At the HISS level, C on O's site in MgO (space group Fm-3m) (net spin 3 μB at charge +1 and 2 μB at charge 0) (remark: this method missed its lab check) shows a (+/0) level relative to the valence band maximum of 3.10 eV and a donor ionization energy (+/0) of 4.71 eV.
At the r2SCAN molecular dynamics level, the recoil ejection of Mo from the surface of initially clean Mo(110) with 1.2 N atoms added per nm² (Mo launched straight out along the surface normal, E_recoil = 9.643 eV, 10×Mo-Mo + 1×Mo-N bonds, 1.10 Å under the highest atom, A = 0.84 nm², T = 0 K, one run) shows a potential energy gained by the system at time 13.41 fs of 0.94 eV, a potential energy gained by the system at time 24.42 fs of 1.83 eV, a potential energy gained by the system at time 38.48 fs of 2.83 eV, a potential energy gained by the system at time 51.09 fs of 3.70 eV, a potential energy gained by the system at time 67.62 fs of 4.85 eV and a potential energy gained by the system at time 87.27 fs of 6.01 eV.
At the transition-state theory on RPBE//r2SCAN+rVV10 level, the etch step (*O)SiCl3 + HCl(g) → *OH + SiCl4(g) (HCl breaking the last Si-O back bond; once the site has reacted with 1 HCl) on hydroxylated (0001) surface of α-quartz SiO2 with 9.7 geminal Si-OH groups per nm² (lateral cell size: 1.44 nm²) (remark: r2SCAN+rVV10 missed its lab check on barriers; a higher saddle may lie on the way) shows a decadic logarithm of the barrier-crossing frequency per vacant site in s⁻¹ from the gas at 1 Torr and 25 °C of -40.7, a decadic logarithm of the barrier-crossing frequency per vacant site in s⁻¹ from the gas at 1 Torr and 250 °C of -22.4 and a decadic logarithm of the barrier-crossing frequency per vacant site in s⁻¹ from the gas at 1 Torr and 600 °C of -12.5.
At the HSE06 on r2SCAN geometries level, an O atom (bonded to 3 Ga and 1 Zn; 2.51 Å from the defect) at an O vacancy (charge 0; the missing O was bonded to 3 Ga and 1 Zn; nearest metals Ga at 1.6 Å, Ga at 1.8 Å, Ga at 2.1 Å, Zn at 2.7 Å and Ga at 3.5 Å) in non-crystalline Ga-Zn oxide of metal composition Ga:Zn = 5:1 (remark: such values missed their lab check; a learned potential made the glass) shows a NQCC C_Q for ¹⁷O of 1.82 MHz.
At the r2SCAN+rVV10//rev-vdW-DF2 level, SiH3SiHSiH3 adsorbed on Si-terminated CoSi2(111) precovered with 2.7 Me-amd per nm² (1.49 nm² cell, Me-amd: N,N'-dimethylacetamidinate) (remark: the same calculation in rev-vdW-DF2 missed its lab check on clean surfaces; a bond is so stretched that an adsorbate may be little more than its pieces; an adsorbed state may be short-lived; the layer has a lower arrangement that the search missed; the clean surface was searched harder than the layer; the clean surface's cell may differ in width) shows a weakening of adsorption relative to the clean surface (positive if weaker) of 1.23 eV.
At the optB88-vdW//rev-vdW-DF2 level, the elementary step (CH3)2NNH2* → CH3N(CH2)NH2* + H* on PF3-covered Rh(111) with 3.0 preadsorbed PF3 per nm² (periodic surface cell of 1.01 square nanometres) (remark: the same calculation in rev-vdW-DF2 missed its lab check on clean surfaces' barriers; the barrier may be too high, as the path starts above the reactants' lowest state; the layer rearranges into a higher form than its reference, and a lower one may exist) shows an activation energy (Ea) relative to the adsorbed reactant state of 1.27 eV and an ETS(covered) − ETS(clean), both relative to the gas phase of 0.06 eV.
At the HSE06 ΔSCF on r2SCAN+rVV10 geometries level, an F atom (in F5W; bonded to W, and to Hf of the surface; F-W 1.98 Å, F-surface Hf 2.17 Å) of the adsorbed product of the step WF6 → WF5* + F* on clean m-HfO2(-111) (surface coverage 0.76 nm⁻²) (remark: not checked against measurements; the product may have lower forms) shows a F 1s core-level shift (CLS) from the line of F bound to W in gas-phase WF6 of -2.37 eV.
According to PBEsol on HSE06 geometries, Pt(Al) in aluminum nitride (charge +2, spin 1/2, about Cs symmetry, nucleus: Al with 4 N at 1.86 to 1.95 Å, 3.23 Å from the atom with the most spin, mean of 2 alike) has a quadrupole coupling constant CQ(²⁷Al) of 6.57 MHz and an atomic spin population (Voronoi partitioning) of 0.009 electrons.
At the ωB97M-V//ωB97X-D3(BJ) level, the gas-phase dissociative ionization e⁻ + BPhCl2 → BCl2⁺ + Ph + 2 e⁻ (remark: not checked against measurements) shows a thermochemical onset at 0 K of 12.39 eV.
At the RPBE level, Pd_6 cluster on the clean RuAl(110) surface (most stable cluster geometry obtained, surface reaction not included) (remark: the same calculation in r2SCAN+rVV10 missed its lab check) shows a binding energy per atom relative to isolated adatoms (positive = bound) of 0.09 eV, a detachment energy of one atom to an isolated adatom of 0.11 eV, a binding energy per atom relative to free atoms (positive = bound) of 3.35 eV, a splitting energy into 4-atom + 2-atom adsorbed clusters of 0.31 eV and a splitting energy into 3-atom + 3-atom adsorbed clusters of 0.37 eV.
According to r2SCAN+rVV10, a single Sb adatom at an A step (with a square microfacet) of Cu(111) (remark: not checked against measurements) has a step-foot adsorption energy, E_ads = E(slab+atom) − E(slab) − E(atom) of -4.309 eV.
According to r2SCAN+rVV10, Ni at the coincidence interface of Cu(111) with two sheets of graphene (substituting on the most open Cu site, one solute atom per 0.66 nm², matched at 12:13 surface cells, rotated by 16.1°, graphene strained by -1.5% and -1.5%) (remark: not checked against measurements; an idealized interface, with no sites tried inside the graphene) has an E_seg vs. substitutional solute in bulk Cu (E_seg < 0: segregation favored) of 0.20 eV.